optB86b-vdW on r2SCAN geometries run on tetragonal Ti₂N (dititanium nitride) (#136), Sn solute, rich limits from the elemental reference phases or the onset of spontaneous vacancy formation, neglecting secondary compound phases (remark: not checked against measurements) finished: equilibrium activation energy of diffusion as an interstitial, from its most stable site (Ti-rich) = 2.65 eV, equilibrium activation energy of diffusion as an interstitial, from its most stable site (N-rich) = 4.83 eV
binary-encounter-Bethe (BEB) theory on Hartree-Fock orbitals with an ωB97M-V threshold run on gaseous AsO(OH), name: hydroxooxoarsenic (remark: not checked against measurements) finished: total electron-impact ionization cross section at 12 eV = 0.107 Å², total electron-impact ionization cross section at 15 eV = 0.576 Å², total electron-impact ionization cross section at 20 eV = 1.79 Å², total electron-impact ionization cross section at 30 eV = 3.76 Å², total electron-impact ionization cross section at 50 eV = 5.57 Å², total electron-impact ionization cross section at 70 eV = 6.13 Å²
RPBE on rev-vdW-DF2 geometries run on single Ti adatom on a free-standing pristine 1H-NbS₂ monolayer (remark: the same calculation in r2SCAN+rVV10 missed its lab check) finished: binding energy (at its deepest site, against the free atom, positive if bound) = 6.26 eV, energy relative to the free atom (at the transition state for passing through) = -3.03 eV
r2SCAN+rVV10 run on pristine Cu(111), reaction [C5H7O2]* + Hf(OiPr)4 → OiPr* + [C5H7O2]Hf(OiPr)3* (Hf(OiPr)4 = tetraisopropoxohafnium) at a full inhibitor layer of acetylacetone (enol) (bound by Hacac → C5H7O2* + ½ H2; 2.7 per nm²), 1.48 nm² supercell (remark: an unconfirmed saddle) finished: reacting Hf-O distance at the transition state (shorter of two) = 2.13 Å, reacting Hf-O distance at the transition state (longer of two) = 3.05 Å, reacting O-Cu distance at the transition state = 2.08 Å
HSE06 ΔSCF on r2SCAN+rVV10 geometries run on InGaZnO₄ (amorphous, 6.9 surface OH per nm²), Zn atom (bonded to 2 Cl, and to 2 O of the surface) of intact adsorbed ZnCl2, θ = 0.86 nm⁻² (remark: its lab check passed, but had no case like this; one small patch, and a learned potential made the glass; the surface is metastable, as it has a lower form; its calibration, in a metal, may not carry over; a bond of the surface opens) finished: core-level Zn 2p3/2 binding energy (from the vacuum level of the adsorbate-free surface, calibrated to one measured line) = 1027.19 eV
r2SCAN ΔSCF on r2SCAN+rVV10 geometries run on bare NiAl(110), Cl atom (bonded to Al, and to Al of the surface) of intact adsorbed AlMe2Cl, coverage 1.08 per nm² (remark: its lab check passed, but had no case like this) finished: core-level Cl 2p3/2 binding energy (from the Fermi level, calibrated to one measured line) = 198.65 eV
optB88-vdW//rev-vdW-DF2 run on Nb(CH₃O)₅ on Si-terminated NbSi₂(101̄2) (remark: the same calculation in rev-vdW-DF2 missed its lab check on binding energies) finished: harmonic free energy of adsorption at 10 Pa (200 °C) = -0.63 eV, harmonic free energy of adsorption at 10 Pa (300 °C) = -0.25 eV, harmonic free energy of adsorption at 10 Pa (400 °C) = 0.12 eV
CCSD(T)//ωB97X-D3(BJ) run on production of SiCl₃⁻ plus AlCl₂ by dissociative attachment of a free electron to vapor-phase Al(SiCl₃)Cl₂ (remark: not checked against measurements) finished: thermochemical threshold energy at 0 K = 0.14 eV
rev-vdW-DF2 run on CH₃CH(CH)NC(CH₃)N* on Co(0001) (remark: this method missed its lab check) finished: formation energy (against CH4(g), NH3(g) and H2(g)) = 4.51 eV
PBE0-D3(BJ) run on gaseous Mo(O)HF2 finished: dipole moment = 0.33 D, HOMO energy = -7.59 eV, calculated HOMO-LUMO gap = 4.29 eV, zero-point energy = 36.8 kJ/mol, standard entropy at 298 K = 321 J/(mol K), harmonic wavenumber of the strongest infrared band = 683 cm-1
ωB97M-V/SMD//B3LYP-D4 with no outer waters run on aqueous conversion of [Zn(C5H7O2)(OH)(H2O)3] (octahedral, singlet, ligand bound by 2 carbonyl O) to [Zn(C5H7O2)(OH)(H2O)2] (trigonal bipyramidal, singlet, ligand bound by 2 carbonyl O), balanced by liquid water; ligand, in any protonation state: acetylacetonate (remark: not checked against measurements) finished: standard Gibbs energy change at 25 °C = -3.5 kJ/mol
r²SCAN run on amorphous In-Ga-Zn oxide (In:Ga:Zn = 1:2:1), O atom (bonded to 1 In, 1 Ga and 1 Zn; 3.00 Å from the defect) at an O vacancy (charge +2; the missing O was bonded to 3 Ga; nearest metals Ga at 2.0 Å, Ga at 2.1 Å, Ga at 2.2 Å, Zn at 2.7 Å and Zn at 3.1 Å) (remark: such values missed their lab check; a learned potential made the glass) finished: quadrupole coupling C_Q of ¹⁷O = 5.79 MHz, field-gradient asymmetry η = 0.19
r2SCAN+rVV10 run on SiH₃Cl adsorbed on hydroxylated α-Al₂O₃(0001) with 15.3 × 10¹⁴ bridging OH per cm², not dissociated, surface concentration 0.73E14 cm-2 (remark: not checked against measurements) finished: adsorption energy (negative if bound) = -0.45 eV
r²SCAN run on amorphous indium zinc oxide with an atomic In:Zn ratio of 1:1, In atom (bonded to 5 O; to 4 O without the defect; 3.06 Å from the defect) at an O vacancy holding two H (charge +2; as one H on metal and a hydroxyl; the missing O was bonded to 4 In; nearest metals In at 1.9 Å, In at 2.2 Å, In at 2.3 Å, In at 2.3 Å and Zn at 3.5 Å) (remark: not checked against measurements; a learned potential made the glass; without the cell's charged background, about 0.2 eV higher per unit of positive charge; with the core hole its sign may differ) finished: initial-state In 1s binding-energy shift (relative to its element's mean in the defect-free film) = -0.03 eV, initial-state In 1s binding-energy shift (relative to the same atom without the defect) = -0.09 eV
HSE06 run on monoclinic (P21/c) HfO2 with Y on 12.5% of the cation sites and Nb on 12.5% of the cation sites, stress-free, one quasi-random Hf24Y4Nb4O64 cell (remark: not checked against measurements) finished: shortest edge of the pseudocubic cell = 5.144 Å, middle edge of the pseudocubic cell = 5.190 Å, longest edge of the pseudocubic cell = 5.325 Å
r2SCAN+rVV10 run on Nb(110) whose terrace holds 4.9 Cl atoms per nm², etch step *NbCl3 + *Cl → NbCl4(g) (the Nb is an adatom, and takes Cl from the terrace), 1.23 nm² surface cell (remark: not checked against measurements) finished: activation barrier = 0.86 eV, reverse barrier (from the adsorbed products) = 0.49 eV
r2SCAN ΔSCF on r2SCAN+rVV10 geometries run on bare Ir(111) surface, Cl atom (in Cl3Ge; bonded to Ge, and to Ir of the surface; one of 2 alike) of reacted GeCl4 (split into Cl3Ge (on Ir) and Cl (on Ir)), θ = 0.98 nm⁻² (remark: not checked against measurements; other products may be lower) finished: core-level Cl 2p3/2 binding-energy shift (relative to Cl bonded to Ge in gaseous GeCl4, after adding the adsorbate-free surface's work function) = -2.39 eV, initial-state part of the Cl 2p3/2 shift (relative to Cl bonded to Ge in gaseous GeCl4, after adding the adsorbate-free surface's work function) = 0.54 eV, final-state (screening) part of the Cl 2p3/2 shift (relative to Cl bonded to Ge in gaseous GeCl4, after adding the adsorbate-free surface's work function) = -2.93 eV
r2SCAN on HSE06 geometries run on Si (silicon), B substitutional adjacent to Cr at an interstitial site, charge +1, spin 2, about Cs symmetry, nucleus: B with 4 Si at 2.09 to 2.19 Å and 1 Cr at 2.23 Å, part of the defect, 2.23 Å from the atom with the most spin (remark: in a test radical the isotropic part was over 25% off the all-electron value) finished: isotropic ¹¹B hyperfine coupling a = -8.36 MHz, axial ¹¹B hyperfine coupling b (A∥ = a + 2b) = -1.14 MHz
ωB97M-V//ωB97X-D3(BJ) run on gas-phase dissociative electron attachment e⁻ + InMe2(O2CH) → InMe2 + O2CH⁻ (remark: not checked against measurements) finished: thermochemical threshold energy at 0 K = 1.24 eV
CCSD(T)//ωB97X-D3(BJ) run on gas-phase dissociative electron attachment e⁻ + AlH(OtBu) → Al(OtBu) + H⁻ (remark: not checked against measurements) finished: thermochemical threshold energy at 0 K = 0.68 eV
HSE06 run on α-silicon nitride, C at an interstitial site finished: distance from the C atom to its nearest neighbour, N (charge +2) = 1.27 Å, distance from the C atom to its nearest neighbour, N (charge +1) = 1.23 Å, distance from the C atom to its nearest neighbour, N (charge 0) = 1.27 Å, distance from the C atom to its nearest neighbour, N (charge -1) = 1.35 Å, distance from the C atom to its nearest neighbour, N (charge -2) = 1.55 Å
HSE06 on r2SCAN geometries run on amorphous indium zinc oxide with an atomic In:Zn ratio of 1:3, O atom (bonded to 1 In and 3 Zn; 2.74 Å from the defect) at an O vacancy holding two H (charge 0; as two H on metals; the missing O was bonded to 1 In and 3 Zn; nearest metals Zn at 1.9 Å, Zn at 2.1 Å, Zn at 2.2 Å, In at 2.3 Å and Zn at 3.0 Å) (remark: such values missed their lab check; a learned potential made the glass) finished: quadrupole coupling C_Q of ¹⁷O = -2.10 MHz
LAK ΔSCF on r2SCAN geometries run on amorphous indium zinc oxide with an atomic In:Zn ratio of 1:5, O atom (neighbours Zn at 1.98 Å (which has 4 O), Zn at 2.02 Å (4 O), In at 2.18 Å (6 O), In at 2.23 Å (6 O); 3.78 Å from the defect) at an O vacancy holding one H (charge +1; as H on metal; the missing O was bonded to 4 Zn; nearest metals Zn at 1.9 Å, Zn at 2.0 Å, Zn at 2.0 Å, Zn at 2.8 Å and Zn at 3.1 Å) (remark: not checked against measurements; a learned potential made the glass; without the cell's charged background, about 0.2 eV higher per unit of positive charge) finished: core-level O 1s binding-energy shift (relative to its element's mean in the defect-free film) = -0.08 eV
scalar-relativistic MP2 run on isolated Te⁰–Ba⁰ atom pair, lowest-lying state found, measured from the free-atom dissociation limit (remark: not checked against measurements) finished: interaction energy (1.6 Å apart) = 40.07 eV, interaction energy (1.8 Å apart) = 19.41 eV, interaction energy (2 Å apart) = 8.237 eV, interaction energy (2.2 Å apart) = 1.993 eV, interaction energy (2.4 Å apart) = -1.213 eV, interaction energy (2.6 Å apart) = -2.704 eV
r²SCAN run on monoclinic Ga₂O₃ (gallium oxide) (#12), β-gallia type, b < c < a setting, β = 104°, biaxially strained with ε_xx = ε_yy ≥ 0 and σ_zz = 0, z normal to (001) (remark: past the first instability in r2SCAN) finished: lowest phonon frequency (over a small supercell's wavevectors without the translations, negative if imaginary, at 6% biaxial strain) = 3.06 THz, lowest phonon frequency (over a small supercell's wavevectors without the translations, negative if imaginary, at 10% biaxial strain) = -1.10 THz
scalar-relativistic r2SCAN run on isolated Sr⁰–Pd⁰ atom pair, lowest-energy electronic state found finished: highest occupied orbital energy (1.3 Å apart) = -3.25 eV, highest occupied orbital energy (1.4 Å apart) = -3.26 eV, highest occupied orbital energy (1.5 Å apart) = -3.31 eV, highest occupied orbital energy (1.6 Å apart) = -3.37 eV, highest occupied orbital energy (1.8 Å apart) = -3.53 eV, highest occupied orbital energy (2 Å apart) = -3.67 eV
ωB97M-V//ωB97X-D3(BJ) run on the gas-phase dissociative electron attachment e⁻ + InMe2(NH3) → InMe(NH3)⁻ (as loosely held pieces) + CH3 (remark: not checked against measurements) finished: thermochemical threshold energy at 0 K = 1.38 eV
r2SCAN+rVV10 run on short-circuited CoSi₂(001)/Hf₀.₅Zr₀.₅O₂(001)/CoSi₂(001) capacitor with a ferroelectric Pca2_1 film and Si-terminated electrodes, 8 cation planes thick, ordered alloy, fluorite-type CoSi2 strained to fit the film, abrupt single-domain model, polarization counted from cubic fluorite, with 1 O removed for each outermost cation at its top interface, polarized toward the top interface, at the interface that the polarization points away from (remark: not checked against measurements; the electrode is strained by up to 5.1%) finished: areal density of contacts from the film's O to the electrode's Si = 7.6 per nm², shortest length of contacts from the film's O to the electrode's Si = 1.68 Å, mean length of contacts from the film's O to the electrode's Si = 1.68 Å, areal density of contacts from the film's Zr to the electrode's Si = 11.4 per nm², shortest length of contacts from the film's Zr to the electrode's Si = 3.11 Å, mean length of contacts from the film's Zr to the electrode's Si = 3.28 Å
r²SCAN run on 4H-SiC (P63mc), Be on Si's site, on the hexagonal site of Si, net spin 1 μB at charge -1 and 0 μB at charge -2 (remark: from an extrapolated curve; such values missed their lab check) finished: relaxation energy (charge -1, from the geometry of charge -2) = 0.35 eV, Huang Rhys factor (charge -1, from the geometry of charge -2) = 5.9
r²SCAN run on amorphous gallium zinc oxide with an atomic Ga:Zn ratio of 1:5, Zn atom (neighbours O at 1.90, 1.97 and 1.99 Å; nearest metal Zn at 2.90 Å; 1.99 Å from the defect) with the most spin in its sphere at an O vacancy (charge +1; the missing O was bonded to 4 Zn; nearest metals Zn at 2.0 Å, Zn at 2.0 Å, Zn at 2.1 Å, Zn at 2.2 Å and Zn at 2.8 Å) (remark: a learned potential made the glass; it may ionize in a larger cell; this form is never the stable one in HSE06) finished: net s spin on the atom (in its PAW sphere) = 0.030 electrons, net p spin on the atom (in its PAW sphere) = 0.024 electrons, net d spin on the atom (in its PAW sphere) = 0.006 electrons
HSE06 run on nitrided SiO2 on Si(001), Si atom (bonded to 3 Si at 2.37 to 2.41 Å; 0.0 Å from the defect's centre; 1.0 Å into the Si from the interface) at a Si dangling bond (backed by three Si) (charge -1; 1.0 Å into the Si from the interface) in a stack (remark: one small model of the interface) finished: intrinsic-atomic-orbital (IAO) charge of Si (ground state) = -0.30 e
PBEsol with a finer k-mesh on r2SCAN+rVV10 geometries run on tetragonal BaTiO₃(001) film (space group P4mm) between two short-circuited SrO-terminated SrRuO₃(001) electrodes, 17 cation planes thick, ending in TiO2, cubic perovskite SrRuO3 strained to fit the film, abrupt single-domain model, with Hf in place of all the outermost cations at its top interface, polarized toward the top interface (remark: the same calculation in HSE06 missed its lab check; a band edge may be pinned at the Fermi level) finished: electron barrier (interface that the polarization points away from) = 0.87 eV, electron barrier (interface that the polarization points toward) = 0.15 eV, hole barrier (interface that the polarization points away from) = 0.94 eV, hole barrier (interface that the polarization points toward) = 1.65 eV